Computed values

- L10 PtZn, at 2.5 GPa: DFT (LDA) density of states within about 0.2 eV of the Fermi energy 0.206 states/eV per atom, mean carrier speed at the Fermi energy 11.63 10⁵ m/s
- Ag, (001) plane strained biaxially by -3%: PBE+D3(BJ) density of states within about 0.2 eV of the Fermi energy 0.261 states/eV per atom, mean carrier speed at the Fermi energy 14.25 10⁵ m/s, intraband plasma frequency ωp (isotropic average) 9.279 eV, ab-plane unscreened plasma frequency 9.270 eV, intraband plasma frequency ωp (E ∥ c) 9.296 eV, ρ0λ averaged over transport directions 8.329 10⁻¹⁶ Ω m² [lab value: unstrained Ag (Fm-3m): plasma energy = 9.2 eV (optical constants), plasma energy = 9.1 eV (Drude model parameter), plasma energy = 9.12 eV (Drude model)]
- ordered Mo₀.₅W₀.₅Si₂ [Cmmm]: DFT (LDA) (remark: doubtful) density of states within about 0.2 eV of the Fermi energy 0.086 states/eV per atom
- NiAs-type SnCu [P6₃/mmc], -2% axial strain in the [0001] direction: DFT (PBEsol) density of states within about 0.2 eV of the Fermi energy 0.322 states/eV per atom, mean carrier speed at the Fermi energy 11.76 10⁵ m/s, intraband plasma frequency ωp (isotropic average) 8.319 eV, ab-plane unscreened plasma frequency 8.618 eV, intraband plasma frequency ωp (E ∥ c) 7.685 eV, ρ0λ averaged over transport directions 8.836 10⁻¹⁶ Ω m²
- δ-AuSn [P63/mmc]: PW91 density of states within about 0.2 eV of the Fermi energy 0.341 states/eV per atom, mean carrier speed at the Fermi energy 11.43 10⁵ m/s
- YMg [Pm-3m], at the lattice parameters of YIr: DFT (LDA) density of states within about 0.2 eV of the Fermi energy 0.763 states/eV per atom, mean carrier speed at the Fermi energy 3.782 10⁵ m/s
- WTiC [R3m]: DFT (r2SCAN) density of states within about 0.2 eV of the Fermi energy 0.650 states/eV per atom, mean carrier speed at the Fermi energy 2.601 10⁵ m/s
- TiAg₂Al [P4mm]: DFT (LDA) density of states within about 0.2 eV of the Fermi energy 0.613 states/eV per atom, mean carrier speed at the Fermi energy 3.940 10⁵ m/s
- AgAl₅ [P2/m]: DFT (PBE) density of states within about 0.2 eV of the Fermi energy 0.358 states/eV per atom
- CrB-type VB [Cmcm]: DFT (PBEsol) density of states within about 0.2 eV of the Fermi energy 0.298 states/eV per atom, mean carrier speed at the Fermi energy 3.920 10⁵ m/s, intraband plasma frequency ωp (isotropic average) 4.148 eV, ρ0λ averaged over transport directions 12.96 10⁻¹⁶ Ω m²
- Ti3ZrN4 [P-6m2]: DFT (LDA) density of states within about 0.2 eV of the Fermi energy 0.325 states/eV per atom
- AgCuGe₂ [P-3m1]: DFT (PBE) density of states within about 0.2 eV of the Fermi energy 0.354 states/eV per atom, mean carrier speed at the Fermi energy 9.171 10⁵ m/s
- antiperovskite Ca₃SnN: DFT (PBEsol) density of states within about 0.2 eV of the Fermi energy 0.725 states/eV per atom, intraband plasma frequency ωp (isotropic average) 2.979 eV, ρ0λ averaged over transport directions 18.57 10⁻¹⁶ Ω m²
- TaRuRhAl [P4mm]: SCAN density of states within about 0.2 eV of the Fermi energy 0.538 states/eV per atom, mean carrier speed at the Fermi energy 4.642 10⁵ m/s
- hexagonal NbB₂: revPBE density of states within about 0.2 eV of the Fermi energy 0.336 states/eV per atom, mean carrier speed at the Fermi energy 8.256 10⁵ m/s
- LiGaAs [P6₃/mmc]: DFT (PBEsol) (remark: doubtful) density of states within about 0.2 eV of the Fermi energy 0.186 states/eV per atom